Simulation summary

crystal, space group, system, method, remark, highest phonon wavenumber at q = 0 (without LO–TO splitting) [cm^-1]
TaNbSn, "I4mm, #107", -, PET-OMat-S (machine-learned potential), without LO-TO splitting, 206
Ti2ZrS4Se2, "P3m1, #156", "(0001) biaxial strain, ε = +1%", rVV10, without LO-TO splitting, 332
HgZn3STe3, "P3m1, #156", "(10-10) biaxial strain, ε = +1.6%", Stillinger-Weber (force field), without LO-TO splitting, 397
Mn6InGaC2, "Fm-3m, #225", "ε_[001] = -2%, uniaxial", r²SCAN, without LO-TO splitting, 684